First-principles data

LAK on r2SCAN geometries gives an O atom (bonded to 2 In and 2 Ga; 3.84 Å from the defect) at an O vacancy with one H 3.4 Å away (charge +1; as H on metal; the missing O was bonded to 1 In and 3 Ga; the metals nearest to the vacant site are Ga at 1.8 Å, Ga at 2.0 Å, Ga at 2.2 Å, In at 2.7 Å and Ga at 3.3 Å) in amorphous indium gallium oxide with an atomic In:Ga ratio of 1:2 (remark: such values missed their lab check; a learned potential made the glass) a quadrupole coupling C_Q of ¹⁷O of -1.40 MHz. HSE06 predicts that Fe on Si's site near the interface of pseudomorphic Si0.75Ge0.25 on Si(001) (2.1 Å into the Si0.75Ge0.25 from interface 1, at a site bonded to 4 Si, Fermi level at the VBM of Si0.75Ge0.25, against bcc Fe and Si) (remark: one site in one model; a hybrid's energy for a metal is a doubtful reference; not checked against measurements) has a formation energy (charge +1) of 2.66 eV, a formation energy (charge 0) of 2.54 eV, a formation energy (charge -1) of 2.74 eV and a formation energy (charge -2) of 3.62 eV. harmonic transition-state theory on r2SCAN+rVV10//rev-vdW-DF2 gives the reaction SiH3CH3* → CH3* + SiH3* on Si-terminated MnP-type RhSi(011) (axes b < a < c) precovered with 20.2 Rh per nm² (simulation cell of 1.58 nm² in the surface plane) (remark: the same calculation in rev-vdW-DF2 missed its lab check on clean surfaces' barriers; the path may rise further; only an estimate, as no saddle converged; further bonds break past the saddle) a log10 of the backward rate constant in s⁻¹ (300 °C, per site at unit coverages) of -2.2 and a log10 of the reaction probability per collision from the gas (300 °C) of 0.0. LDA + Landauer transport gives manganese occupying nickel sites at a Σ7 (321)/[-111] symmetrical tilt boundary in NiAl with the CsCl structure (GB solute coverage = 1.09 atoms nm⁻²) (remark: the same calculation in r2SCAN missed its lab check on pure metals' clean boundaries; what a magnetic solute adds depends strongly on the functional; may not be converged) a specific resistance added to the clean boundary's of 0.088 fΩ m², a specific resistance of 0.781 fΩ m², a mean electron reflection probability of 45.1 % and a Landauer conductance per area of 0.5769 ×10¹⁵ S/m². r2SCAN ΔSCF on r2SCAN+rVV10 geometries predicts that an O atom (bonded to H and C; donating an H bond to O) of intact adsorbed EtCOOH on hydroxylated monoclinic ZrO2(-111), with 4.5 bridging OH per nm² (coverage 0.75 per nm²) (remark: not checked against measurements; at best metastable, as a reacted form is lower; a bond of the surface opens) has a core-level O 1s binding-energy shift (relative to O bonded to H and C in gaseous EtCOOH) of -2.52 eV, an initial-state part of the O 1s shift (relative to O bonded to H and C in gaseous EtCOOH) of -0.70 eV and a final-state (screening) part of the O 1s shift (relative to O bonded to H and C in gaseous EtCOOH) of -1.82 eV. r2SCAN+rVV10//rev-vdW-DF2 gives RuOF4 adsorbed on Ru(0001) already carrying 5.9 CH3 adsorbates per square nanometre (simulation cell of 1.02 nm² in the surface plane) (remark: the same calculation in rev-vdW-DF2 missed its lab check on clean surfaces) an adsorption energy (negative if bound) of -5.01 eV and a change in adsorption energy from the clean surface (positive if weaker) of 0.39 eV. HSE06 predicts that a Ga–B defect pair (Ga_{Si}–B_{Si}) in 4H-SiC (charge-state-specific ground-state geometry) (remark: the pair may not be bound; not checked against measurements) has a lowest principal value of the elastic dipole (positive if it expands the crystal) (charge -2, Fermi level at the valence band top) of -5.4 eV, a middle principal value of the elastic dipole (positive if it expands the crystal) (charge -2, Fermi level at the valence band top) of -4.3 eV and a highest principal value of the elastic dipole (positive if it expands the crystal) (charge -2, Fermi level at the valence band top) of 3.3 eV. transition-state theory on r2SCAN+rVV10 predicts that the reaction Ge-Se + NH3 → Ge-NH2 + H-Se of one molecule with one Ge-Se bond in amorphous GeSe (at one 2.51 Å bond picked for a low product, with the attacked Ge bonded to 3 Se, and the leaving Se to 2 Ge at an angle of 101° to the bond) (remark: not checked against measurements; a learned potential made the glass; may be several orders of magnitude too high; the attacked bond doesn't fully break; no tunnelling or back reaction) has a log10 of the rate constant in s⁻¹ (once the molecule is beside the bond, 25 °C) of -5.7 and a log10 of the rate per bond in s⁻¹ (in equilibrium with the gas at 1 bar, 25 °C) of -17.7. r2SCAN molecular dynamics predicts that the recoil ejection of HfCl from the surface of amorphous HfO2 with 6.7 OH per nm², then modified (added HCl: 0.8 per nm²) (center-of-mass impulse on HfCl along the outward normal, with its Hf atom 3.26 Å below the highest atom and 6 Hf-O bonds to the substrate, cell area 1.19 nm², T = 0 K) (remark: not checked against measurements; may be off, as the trajectory didn't conserve energy well; it passes close to another atom; a weaker kick sends it skimming sideways, and might free it in the end; a learned potential made the glass; the threshold for a recoil of one of its atoms alone could be quite different) has a threshold recoil energy (at which the Hf leaves as HfClO(OH)) of 19.9 eV. PBEsol on HSE06 geometries gives a Te–As defect pair (Te_{As}–As_{Ga}) in GaAs (charge 0, spin 1/2, about C3v symmetry, nucleus: Te with 3 Ga at 2.63 Å, part of the defect, 3.43 Å from the atom with the most spin) a net spin on the atom (in its Voronoi cell) of 0.023 electrons. r²SCAN predicts that an O atom (bonded to 4 Zn at 1.92 to 2.02 Å) in a-InGaZnO (In:Ga:Zn = 1:1:2) (undefected host, quenched structure no. 7) (remark: such values missed their lab check; a learned potential made the glass) has a quadrupole coupling C_Q of ¹⁷O of -2.11 MHz and a field-gradient asymmetry η of 0.74. PBE0-D3(BJ)/SMD//B3LYP-D4 predicts that aqueous Zn-S scission with H3PO4 as the etching species (Zn(OH)(H2O)2-SH cluster for ZnS) (3 further explicit waters, etchant at 1 mol/L, a second alternative to the lowest path found, a path on which the metal first binds the new group) (remark: this method missed its lab check; the metal has fewer neighbors than in many solids, so may react far more easily than its film; the metal may hold too few waters; ωB97M-V's barriers on metals are below measured ones) has a Gibbs energy barrier at 25 °C (largest rise from the reactants or any minimum reached first) of 73.6 kJ/mol. PBEsol gives vacancy-compensated Er-doped Pca2₁ ZrO2, Er on 6.25% of cation sites and vacancies on 1.56% of O sites ((111) layer, +2% biaxial strain, one quasi-random Zr30Er2O63 structure, lowest polarization-inversion path found with no constraint on the path, 32 formula units) (remark: not checked against measurements) a switching barrier of 10.6 meV per formula unit. RPBE on r2SCAN geometries predicts that Os migration by the vacancy mechanism in WC (P-6m2) (on C's site, paired with a vacancy of C) (remark: the same calculation in r2SCAN missed its lab check; an upper bound) has an activation energy of diffusion at a fixed vacancy concentration of 2.24 eV. r²SCAN gives a N–La defect pair (N_{O}–La_{Hf}) in HfSiO4 (I41/amd, No. 141) (charge-state-specific ground-state geometry) (remark: the pair may not be bound; not checked against measurements) a relaxation volume (charge -1, Fermi level at the valence band top) of 20.1 Å³ and a relaxation volume (charge -1, Fermi level at the conduction band bottom) of 16.1 Å³. r2SCAN ΔSCF on r2SCAN+rVV10 geometries predicts that a surface O atom (bonded to 2 H and Ge; donating an H bond to Cl, donating an H bond to O; 0.1 Å below the adsorbate-free surface's top heavy atom) beside reacted Cl2 (split into Cl (on Ge) and Cl (with no bond to the surface)) on (OH + H)/Ge(100)-(2×1) (one pair per dimer, all OH on one side of the row) (surface concentration Γ = 0.78 nm⁻²) (remark: other products may be lower) has a core-level O 1s binding energy (from the vacuum level of the adsorbate-free surface, calibrated to one measured line) of 538.22 eV. ωB97M-V//r2SCAN+rVV10 with a CCSD(T) cluster correction predicts that the reaction O-H* + O-SiH2Me* → (O)2SiHMe* + H2 (later ligand exchange; following O-H* + SiH3Me → O-SiH2Me* + H2; the grafted Si is bonded to one O of the surface) on amorphous SiO2 with an areal OH density of 4.1 groups/nm² (1.45 nm² slab cell) (remark: not checked against measurements; one patch of a glass that a learned potential made) has a reaction energy (to the separated products) of -0.74 eV, a reaction energy (to the adsorbed products, before desorption) of -0.80 eV and a desorption energy of the gaseous product of 0.06 eV. ωB97M-V/SMD//B3LYP-D4 predicts that the aqueous cleavage of the Ge-O bond of GeH2(GeH3)-OH (a cluster model of germanium) by acid hydrolysis with H3O⁺ (3 additional explicit water molecules, 1 M etchant, associative mechanism) (remark: this method missed its lab check; no saddle was found, so a constrained structure stands in for it) has a Gibbs energy of the first transition state relative to the separated reactants (Ge-O forms, 25 °C) of 28.1 kJ/mol and a Gibbs energy of the second transition state relative to the separated reactants (Ge-O breaks, 25 °C) of 25.6 kJ/mol. optB86b-vdW gives a bilayer of BiTeBr (Te-Bi-Br from the bottom) on BiTeBr (Br-Bi-Te from the bottom) in AcB AcB stacking (sites lettered from the bottom, anions in capitals) (remark: not checked against measurements) an interlayer shear mode of rigid layers of 15.9 cm-1 and an interlayer breathing mode of rigid layers of 22.2 cm-1. PBEsol (partly with r2SCAN force constants) + T-matrix and Boltzmann transport predicts that a Fe substitutional on In in cubic In2O3 (indium site with S6 site symmetry, charge +1, 4 unpaired electrons, no scattering by free carriers) (remark: the same calculation in r2SCAN missed its lab check on dopants that give free carriers; the defect's scattering is probably a little low; leaves out scattering by the defect's spin or reorientation; the change in the bonds probably reaches beyond the atoms calculated) has a lattice thermal conductivity at 300 K (1e17 defects/cm³) of 12.8 W/(m K), a lattice thermal conductivity at 300 K (1e18 defects/cm³) of 12.8 W/(m K), a lattice thermal conductivity at 300 K (1e19 defects/cm³) of 12.6 W/(m K), a lattice thermal conductivity at 300 K (1e20 defects/cm³) of 11.1 W/(m K) and a lattice thermal conductivity at 300 K (1e21 defects/cm³) of 7.12 W/(m K). HISS gives a Pt substitutional on Mg in MgO (spin state with total moment 1 μB for defect charge -1 and 0 μB for defect charge -2) a mass-weighted displacement ΔQ between the charge states (-1/-2) of 12.59 amu^½ Å and a largest displacement of an atom between the charge states (-1/-2) of 0.84 Å. optB86b-vdW on r2SCAN geometries predicts that a Bi substitutional on Ir in IrO2 (P42/mnm, No. 136) (chemical potentials bounded by the elemental phases or spontaneous vacancy formation, competing compounds not considered) (remark: not checked against measurements) has a solution energy (Ir-rich, Bi from bulk Bi) of 0.78 eV and a solution energy (O-rich, Bi from bulk Bi) of -2.06 eV. r2SCAN-D4//ωB97X-D3(BJ) predicts that the reactant complex of the gas-phase ligand exchange AlH(CH3)2 + TiCl4 → AlH(CH3)Cl + Ti(CH3)Cl3 (singlet) (remark: not checked against measurements) has an enthalpy at 298 K relative to the separated reactants of -83.3 kJ/mol. r2SCAN-D4/SMD//B3LYP-D4 predicts that aqueous-phase Si–Si bond scission by water (aided by H3PO4) in the Si(SiH3)2F-SiH3 cluster model of Si (3 additional explicit water molecules, 1 M etchant, associative mechanism) (remark: this method missed its lab check) has a Gibbs energy of the product complex relative to the separated reactants (25 °C) of -57.0 kJ/mol. r2SCAN-D4//ωB97X-D3(BJ) predicts that the gas-phase ligand exchange SnH2Cl2 + BH3 → SnH3Cl + BH2Cl (remark: not checked against measurements) has a reaction enthalpy at 298 K of -17.4 kJ/mol. r²SCAN predicts that Pd diffusion via vacancies in AlTiN2 (I41/amd, No. 141) (ordered alloy, substitutional on the N site, paired with a N vacancy) has a Bader charge of Pd (in the lowest state) of -2.00 e, a magnetic moment of Pd (in the lowest state) of 0.01 μB, a relaxation volume (in the lowest state) of 15.3 Å³, a shortest Pd-Al distance (in the lowest state) of 2.17 Å, a shortest Pd-Ti distance (in the lowest state) of 2.32 Å and a shortest Pd-N distance (in the lowest state) of 2.77 Å. HSE06 gives Ni on Ti's site in rutile TiO2 (P42/mnm) (charge +2, spin 1, about Cs symmetry, nucleus: O with 1 Ni at 1.87 Å and 2 Ti at 1.92 to 2.09 Å, 2.62 Å from the atom with the most spin) (remark: a lower, rearranged state exists; the ground state is unsure) a net p spin on the atom (in its PAW sphere) of 0.040 electrons. r²SCAN predicts that an In atom (bonded to 6 O; 3.83 Å from the defect) at an O vacancy with one H 2.3 Å away (charge -1; as H on metal; the missing O was bonded to 1 In and 3 Zn; the metals nearest to the vacant site are In at 1.5 Å, Zn at 1.7 Å, Zn at 1.9 Å, Zn at 2.4 Å and Zn at 3.4 Å) in amorphous indium zinc oxide with an atomic In:Zn ratio of 1:1 (remark: such values missed their lab check, which had only other elements; a learned potential made the glass; it may ionize in a larger cell; metals trap two of the electrons, and in HSE06 such forms are almost never as stable as charge +1) has a quadrupole coupling C_Q of ¹¹⁵In of 192 MHz and a field-gradient asymmetry η of 0.66. r²SCAN gives an unsupported Ø 0.81 nm nanowire with [010] axial orientation, made of Ni2Si (Pnma, No. 62) (longitudinal transport at 300 K, one 18-atom Ni12Si6 unit per period, from projections onto atom-centered spheres) (remark: partly reconstructed from the ideal cut) a share of the ballistic conductance (on the undercoordinated atoms) of 81.0 %. rev-vdW-DF2 gives SiHCl3* → SiCl3* + H* on Si-terminated TaSi2(10-12) with 7.9 Si/nm² preadsorbed (simulation cell of 1.53 nm² in the surface plane) a Si-H distance in the transition state (breaking bond) of 1.58 Å, a magnitude of the transition state's imaginary frequency (rigid slab) of 117 cm-1, a net Bader charge on the adsorbate in the transition state of -0.21 e and a zero-point correction to the forward barrier of -0.05 eV. r²SCAN predicts that interstitial Re (Re_{i}) diffusion in MoSi2 (I4/mmm, No. 139) (remark: not checked against measurements) has a migration barrier (within the (001) plane) of 1.46 eV, a migration barrier (in all three dimensions) of 2.37 eV, an energy of the true interstitial above the lowest form, where it takes a host atom's site of 0.12 eV and a migration barrier as a true interstitial, never resting on a host atom's site of 1.34 eV. r2SCAN on HSE06 geometries predicts that a vacancy–S defect pair (V_{N}–S_{N}) in GaN (charge +1, spin 1/2, about C1 symmetry, nucleus: Ga with 3 N at 1.95 to 1.96 Å and 1 Ga at 2.62 Å, 3.27 Å from the atom with the most spin) has a quadrupole coupling eQVzz/h of ⁶⁹Ga of 30.6 MHz and a net spin on the atom (in its Voronoi cell) of 0.092 electrons.